First-principles data

Q: What does DFT (PBEsol) give for gamma-TiAl [P4/mmm] (at 8 gigapascals)?
A: The ρ(300 K) is 17 μΩ-cm.
In the lab, TiAl (phase not stated) at ambient pressure shows a resistivity of 48.5 μΩ cm (fused sample).

Task: estimate the DFT (PBEsol) result for Rb [Im-3m] (at 3 gigapascals).
Answer: ρ(300 K) 6 μΩ-cm
Experiment gives Rb (bcc, Im-3m) at ambient pressure a resistivity of 12.5 μΩ cm (293 K).

Q: What does DFT (PBEsol) give for B2 CoAl [Pm-3m] (uniaxial strain ∥ [001]: +2%, transverse dimensions constant)?
A: The ρ(300 K) is 4 μΩ-cm.
Measurements on unstrained CoAl (Pm-3m) find a resistivity of 16.6 μΩ cm.

Task: estimate the DFT (PBEsol) result for LiGa [Fd-3m] (-3% biaxial strain in the (001) plane).
Answer: ρ(300 K) 37 μΩ-cm

Task: estimate the DFT (PBEsol) result for RuIr [P4/mmm].
Answer: ρ(300 K) 6 μΩ-cm

Q: What does DFT (r2SCAN) give for NiRhAl2 [P4/mmm]?
A: The ρ(300 K) is 9 μΩ-cm.

Task: estimate the DFT (PBEsol) result for TaMo [Pm-3m].
Answer: ρ(300 K) 4 μΩ-cm

Q: What does DFT (PBEsol) give for Ti2CS MAX phase (ε_biax = -2% in the (0001) plane)?
A: The ρ(300 K) is 13 μΩ-cm.
Experimentally, unstrained Ti2CS (MAX phase, P63/mmc) has a resistivity of 52 μΩ cm (300 K, residual resistivity ratio 2.3).